Calculated properties

cubic TiC (titanium monocarbide) (#225), antimony diffusion via vacancies, Ti sublattice, paired with V_Ti, rich limits at the elemental references or the onset of spontaneous vacancy formation, other compounds not considered by DFT-r2SCAN (remark: this method missed its lab check; a lower path may be missing; diffusion in real samples may be far faster) => activation energy of diffusion with equilibrium vacancies (Ti-rich) 8.78 eV, activation energy of diffusion with equilibrium vacancies (C-rich) 7.98 eV
cubic Au (gold) (#225), titanium diffusion via vacancies, substituting for Au, as a complex with a vacant Au site by optB86b-vdW on r²SCAN geometries (remark: the same calculation in r2SCAN missed its lab check on differences between solutes; sensitive to the numerical settings; a moment differs between the k-meshes) => activation energy of diffusion with equilibrium vacancies 1.81 eV, activation energy of diffusion at a fixed vacancy concentration 1.19 eV
hexagonal MoP (molybdenum monophosphide) (#187), lithium diffusion via vacancies, Mo sublattice, paired with V_Mo, rich limits at the elemental references or the onset of spontaneous vacancy formation, other compounds not considered by PBEsol on r²SCAN geometries (remark: the same calculation in r2SCAN missed its lab check; a structure wasn't relaxed in its final electronic state; a saddle isn't fully relaxed; diffusion in real samples may be far faster) => activation energy of diffusion with equilibrium vacancies (Mo-rich) 6.37 eV, activation energy of diffusion with equilibrium vacancies (P-rich) 4.84 eV
orthorhombic Mo2C (molybdenum hemicarbide) (#60), silicon diffusion via vacancies, Mo-site substitution plus Mo vacancy, a < c < b cell convention, element-rich limits at the elemental phases or spontaneous vacancy onset, ignoring other compounds by RPBE on r²SCAN geometries (remark: the same calculation in r2SCAN missed its lab check; diffusion in real samples may be far faster) => activation energy of diffusion with equilibrium vacancies (Mo-rich) 4.57 eV, activation energy of diffusion with equilibrium vacancies (C-rich) 4.29 eV
V2N (P-31m), Ti migration by the vacancy mechanism, on V's site, paired with a vacancy of V, rich limits set by the pure elements or spontaneous vacancies, ignoring other compounds by PBEsol on r²SCAN geometries (remark: the same calculation in r2SCAN missed its lab check; a lower path may be missing; diffusion in real samples may be far faster) => activation energy of diffusion with equilibrium vacancies (V-rich) 5.65 eV, activation energy of diffusion with equilibrium vacancies (N-rich) 3.96 eV
cubic RuAl (ruthenium monoaluminide) (#221), chromium diffusion via vacancies, Al sublattice, paired with V_Al, rich limits at the elemental references or the onset of spontaneous vacancy formation, other compounds not considered by PBEsol on r²SCAN geometries (remark: the same calculation in r2SCAN missed its lab check; the vacancy wasn't relaxed in its final electronic state; diffusion in real samples may be far faster) => activation energy of diffusion with equilibrium vacancies (Ru-rich) 6.06 eV, activation energy of diffusion with equilibrium vacancies (Al-rich) 7.31 eV
cubic OsAl intermetallic (#221), molybdenum diffusion via vacancies, from Mo_Os plus V_Os, ground-state pair has Mo moved to the Al sublattice, rich-limit chemical potentials from the elements or vanishing vacancy formation energy, competing compounds neglected by PBEsol on r²SCAN geometries (remark: the same calculation in r2SCAN missed its lab check; an upper bound; diffusion in real samples may be far faster) => activation energy of diffusion with equilibrium vacancies (Os-rich) 4.17 eV, activation energy of diffusion with equilibrium vacancies (Al-rich) 3.47 eV
Ti2AlN (P63/mmc), Sb migration by the vacancy mechanism, on Al's site, paired with a vacancy of Al by DFT-r2SCAN (remark: this method missed its lab check; diffusion in real samples may be far faster) => activation energy of diffusion with equilibrium vacancies (against bulk Al) 3.65 eV
cubic NiSi2 (nickel disilicide) (#225), tungsten diffusion via vacancies, Ni sublattice, paired with V_Ni, rich limits at the elemental references or the onset of spontaneous vacancy formation, other compounds not considered by optB86b-vdW on r²SCAN geometries (remark: the same calculation in r2SCAN missed its lab check; diffusion in real samples may be far faster) => activation energy of diffusion with equilibrium vacancies (Ni-rich) 5.14 eV, activation energy of diffusion with equilibrium vacancies (Si-rich) 4.16 eV
cubic W (wolfram) (#229), lanthanum diffusion via vacancies, substituting for W, as a complex with a vacant W site by optB86b-vdW on r²SCAN geometries (remark: the same calculation in r2SCAN missed its lab check on differences between solutes; may not be converged with the cell's size) => activation energy of diffusion with equilibrium vacancies 4.53 eV, activation energy of diffusion at a fixed vacancy concentration 1.26 eV
cubic Ag (elemental silver) (#225), copper diffusion via vacancies, substituting for Ag, as a complex with a vacant Ag site by PBEsol on r²SCAN geometries (remark: the same calculation in r2SCAN missed its lab check on differences between solutes) => activation energy of diffusion with equilibrium vacancies 1.69 eV, activation energy of diffusion at a fixed vacancy concentration 0.70 eV
RhSi (Pnma), Zn migration by the vacancy mechanism, on Si's site, paired with a vacancy of Si, axes b < a < c, rich limits set by the pure elements or spontaneous vacancies, ignoring other compounds by optB86b-vdW on r²SCAN geometries (remark: the same calculation in r2SCAN missed its lab check; diffusion in real samples may be far faster) => activation energy of diffusion with equilibrium vacancies (Rh-rich) 2.11 eV, activation energy of diffusion with equilibrium vacancies (Si-rich) 3.68 eV
orthorhombic TiSi (titanium monosilicide) (#62), manganese diffusion via vacancies, on the Ti site, paired with a V_Ti, axes b < c < a, rich limits from the pure elements or spontaneous vacancy formation, competing phases ignored by optB86b-vdW on r²SCAN geometries (remark: the same calculation in r2SCAN missed its lab check; diffusion in real samples may be far faster) => activation energy of diffusion with equilibrium vacancies (Ti-rich) 6.10 eV, activation energy of diffusion with equilibrium vacancies (Si-rich) 4.56 eV
Ni2Si (Pnma), Sc migration by the vacancy mechanism, on Ni's site, paired with a vacancy of Ni, axes b < a < c, rich limits set by the pure elements or spontaneous vacancies, ignoring other compounds by PBEsol on r²SCAN geometries (remark: the same calculation in r2SCAN missed its lab check; diffusion in real samples may be far faster) => activation energy of diffusion with equilibrium vacancies (Ni-rich) 2.77 eV, activation energy of diffusion with equilibrium vacancies (Si-rich) 1.83 eV
cubic CoSi2 (cobalt disilicide) (#225), indium diffusion via vacancies, Si sublattice, paired with V_Si, rich limits at the elemental references or the onset of spontaneous vacancy formation, other compounds not considered by DFT-r2SCAN (remark: this method missed its lab check; may not be converged with the cell's size; diffusion in real samples may be far faster) => activation energy of diffusion with equilibrium vacancies (Co-rich) 2.83 eV, activation energy of diffusion with equilibrium vacancies (Si-rich) 3.44 eV
Ru2Al3 (I4/mmm), Cr migration by the vacancy mechanism, on Ru's site, paired with a vacancy of Ru, rich limits set by the pure elements or spontaneous vacancies, ignoring other compounds by optB86b-vdW on r²SCAN geometries (remark: the same calculation in r2SCAN missed its lab check; an upper bound; diffusion in real samples may be far faster) => activation energy of diffusion with equilibrium vacancies (Ru-rich) 5.34 eV, activation energy of diffusion with equilibrium vacancies (Al-rich) 3.67 eV
hexagonal Ta2AlC (tantalum aluminum carbide) (#194), gold diffusion via vacancies, substituting for Al, as a complex with a vacant Al site by RPBE on r²SCAN geometries (remark: the same calculation in r2SCAN missed its lab check; diffusion in real samples may be far faster) => activation energy of diffusion with equilibrium vacancies (against bulk Al) 3.41 eV
HfN (Fm-3m), Y migration by the vacancy mechanism, on Hf's site, paired with a vacancy of Hf, rich limits set by the pure elements or spontaneous vacancies, ignoring other compounds by PBEsol on r²SCAN geometries (remark: the same calculation in r2SCAN missed its lab check; diffusion in real samples may be far faster) => activation energy of diffusion with equilibrium vacancies (Hf-rich) 6.70 eV, activation energy of diffusion with equilibrium vacancies (N-rich) 4.80 eV
cubic Mo3Al intermetallic (#223), germanium diffusion via vacancies, from Ge_Mo plus V_Mo, ground-state pair has Ge moved to the Al sublattice, rich-limit chemical potentials from the elements or vanishing vacancy formation energy, competing compounds neglected by PBEsol on r²SCAN geometries (remark: the same calculation in r2SCAN missed its lab check; an upper bound; diffusion in real samples may be far faster) => activation energy of diffusion with equilibrium vacancies (Mo-rich) 5.10 eV, activation energy of diffusion with equilibrium vacancies (Al-rich) 4.78 eV
MoC (P-6m2), Cr migration by the vacancy mechanism, on Mo's site, paired with a vacancy of Mo, rich limits set by the pure elements or spontaneous vacancies, ignoring other compounds by PBEsol on r²SCAN geometries (remark: the same calculation in r2SCAN missed its lab check; diffusion in real samples may be far faster) => activation energy of diffusion with equilibrium vacancies (Mo-rich) 9.39 eV, activation energy of diffusion with equilibrium vacancies (C-rich) 8.94 eV
tetragonal Nb4N3 (niobium nitride) (#139), manganese diffusion via vacancies, Nb sublattice, paired with V_Nb, rich limits at the elemental references or the onset of spontaneous vacancy formation, other compounds not considered by RPBE on r²SCAN geometries (remark: the same calculation in r2SCAN missed its lab check; diffusion in real samples may be far faster) => activation energy of diffusion with equilibrium vacancies (Nb-rich) 4.41 eV, activation energy of diffusion with equilibrium vacancies (N-rich) 3.04 eV
IrSi (Pnma), La migration by the vacancy mechanism, on Si's site, paired with a vacancy of Si, axes b < a < c, rich limits set by the pure elements or spontaneous vacancies, ignoring other compounds by PBEsol on r²SCAN geometries (remark: the same calculation in r2SCAN missed its lab check; may not be converged with the cell's size; an upper bound; diffusion in real samples may be far faster) => activation energy of diffusion with equilibrium vacancies (Ir-rich) 1.88 eV, activation energy of diffusion with equilibrium vacancies (Si-rich) 3.33 eV
hexagonal TaN (tantalum mononitride) (#189), hafnium diffusion via vacancies, Ta sublattice, paired with V_Ta, rich limits at the elemental references or the onset of spontaneous vacancy formation, other compounds not considered by RPBE on r²SCAN geometries (remark: the same calculation in r2SCAN missed its lab check; may not be converged with the cell's size; diffusion in real samples may be far faster) => activation energy of diffusion with equilibrium vacancies (Ta-rich) 5.75 eV, activation energy of diffusion with equilibrium vacancies (N-rich) 3.78 eV
hexagonal Ru (ruthenium metal) (#194), rhodium diffusion via vacancies, substituting for Ru, as a complex with a vacant Ru site by optB86b-vdW on r²SCAN geometries (remark: the same calculation in r2SCAN missed its lab check on differences between solutes) => activation energy of diffusion with equilibrium vacancies 5.12 eV, activation energy of diffusion at a fixed vacancy concentration 2.19 eV